First-principles data

| crystal | space group | case | observed | functional | remark | result |
|---|---|---|---|---|---|---|
| Cs4CrGeBr12 | R-3m | +1.5% uniaxial strain along [0001] | - | CHGNet 0.3.0 (machine-learned potential) | - | average volume per atom 36.5 Å³/atom |
| Pt3Cu4 | R3m | +2% biaxial strain in the (0001) plane | - | HSE06 | - | calculated band gap 0.00 eV |
| cubic Mg4La4CdHg3In4 | P-43m | with the lattice vectors of Mg4La4Zn3CdIn4 | - | PBEsol | doubtful: differences from other cells or methods may come from unequal k-meshes, smearings or other settings | Hill shear modulus 17.97 GPa; Hill-averaged Young's modulus 49.57 GPa; elastic modulus C11 84.06 GPa; elastic modulus C12 60.88 GPa; elastic modulus C44 24.10 GPa |
| orthorhombic silver(I) selenide | Cmcm | - | Ag2Se (P212121): band gap 0.08 eV (293 K) | B1WC | - | calculated band gap 1.48 eV |
| trigonal Zr2SnSe6 | P-31m | - | - | BEEF-vdW | - | compression modulus 19 GPa |
| Fe7Rh3PdNi3 | P4mm | - | - | r2SCAN | doubtful: it relaxed to a cell whose proportions differ from the given one's by over 8% | average volume per atom 12.7 Å³/atom |
| rhombohedral SrBiFeNbO6 | R3 | - | - | HSE06 | - | calculated band gap 2.54 eV |
| monoclinic PbHgSSe | Cm | - | - | AM05 | doubtful: it includes the strain energy of another functional's geometry | ΔE_f -0.27 eV/atom |
| orthorhombic Ru2Co3Ga | Cmmm | - | - | PBEsol | - | average volume per atom 11.9 Å³/atom |
| orthorhombic YLuTa2N4O2 | Fmm2 | with the lattice vectors of LaLuTa2N4O2 | - | r2SCAN | - | calculated lowest direct bandgap 1.554 eV |
| orthorhombic Ir5Au | Cmmm | (100) biaxial strain, ε = -1% | - | CHGNet 0.3.0 (machine-learned potential) | - | average volume per atom 15.2 Å³/atom |
| tetragonal La3Ta2N5O2 | I4/mmm | - | - | MACE-MPA-0 (machine-learned potential) | without LO-TO splitting | highest-frequency Γ mode without LO–TO splitting 821 cm-1 |